1. tetragonal Lu-Li compound LuLi4 (space group I4/m, #87): DFT-PBEsol bulk modulus B_0 21 GPa